Calculated properties

PBE+D3(BJ) gives a neutral native W interstitial in ordered W0.5Mo0.5O2 (No. 187) (24 atoms/cell) (remark: doubtful: the moment doesn't fit the electron count, so bands are partly filled on this k-mesh) a total magnetic moment per cell of 3.844 μB and a maximum local spin moment of 1.914 μB. In the lab, In0.5Al0.5N (alloy, wurtzite, P63mc) shows an optical gap of 2.56 eV (film, sputtered on sapphire, degenerate n-type 10^20-10^21 cm-3, Burstein-Moss shifted). GGA-PBEsol predicts that a neutral vacant In site in ordered In0.5Al0.5N (No. 156) (36 atoms/cell) has a calculated maximum gap around the Fermi energy of 0.569 eV and a calculated gap between the highest occupied and lowest unoccupied levels of 0.000 eV. GGA-PBEsol predicts that Ga5N2SbAs2 (No. 1) has a ΔEf of -0.19 eV atom⁻¹. r²SCAN predicts that Ta2Nb4O15 (No. 8) has a ΔEf of -2.95 eV atom⁻¹. optB88-vdW gives a neutral Ge antisite on the Rh site in LaRhGe3 (No. 42) (+1.2% biaxial strain in the (110) plane of the ordered structure, 25-atom supercell, referenced to the pure elements) (remark: doubtful: it includes the strain energy of another functional's geometry) a formation enthalpy of 3.42 eV. GGA-PBEsol predicts that a neutral vacant Ta site in TaWN2 (No. 187) (36 atoms/cell) has an average DOS within approximately ±0.4 eV of the Fermi level of 0.293 states/eV per atom. revPBE predicts that Mg2TiGeO6 (No. 146) (remark: doubtful: it includes the strain energy of another functional's geometry) has a ΔEf of -2.35 eV atom⁻¹. GGA-PBEsol gives a (11-20) slab of Co3Ge2 (No. 187) (film 7.7 angstroms in thickness) a surface energy σ of 1.74 J m⁻². In experiments on ZnS (phase not stated), the electron affinity is 3.9 eV (300 K). HSEsol predicts that the (10-10) surface of 4H-ZnS (P63mc) (16.7 Å film) has an electron affinity (EA) of 3.69 eV. HSE06 gives a neutral H interstitial in Ba2NaOsO6 (Fm-3m) (30-atom cell) a total magnetic moment per cell of 4 μB and a maximum local spin moment of 0.708 μB. GGA-PBEsol predicts that neutral interstitial H in ordered Ge0.3Si0.7 (No. 1) (30-atom host supercell, Ge-rich regime) (remark: doubtful: it includes the strain energy of another functional's geometry) has a formation enthalpy of 1.28 eV. GGA-PBEsol gives a (100) slab of TiNiGe2 (No. 31) (film 7.8 angstroms in thickness) an average nearest-neighbor distance of 2.450 Å, an extent of the slab's atomic coordinates along the surface normal of 6.167 Å and a minimum distance between any two atoms of 2.340 Å. r2SCAN+rVV10 predicts that a neutral vacant Mg site (site 3 of 4) in ordered Mg0.8Cd0.2Se (No. 8) (30 atoms/cell) has a total magnetic moment per cell of 1.998 μB and a maximum local spin moment of 0.278 μB. When ZrO2 (tetragonal, P42/nmc) is measured, the smallest direct gap is 5.87 eV (film, nanostructure, 5 nm layers in Al2O3 nanolaminate, Al2O3 absorption subtracted, optical transmission and reflection). GGA-PBE predicts that the (100) surface of ZrO2 (P42/nmc) (5.4 Å film) has a calculated min. direct gap of 2.550 eV. PBE+D3(BJ) gives an atomically thin sheet of 1T-tin diselenide (1-layer slab) a ΔEf of -0.27 eV atom⁻¹. RPBE gives Cs3TeF (No. 221) a calculated maximum gap around the Fermi energy of 2.313 eV and a calculated gap between the highest occupied and lowest unoccupied levels of 2.313 eV.